Simulation summary

Pd3Te2 (space group Ibam)
functional: r2SCAN meta-GGA
volume per atom: 20.0 Å³/atom

MoTe7S8O32 (space group P1)
functional: r2SCAN meta-GGA
volume per atom: 14.9 Å³/atom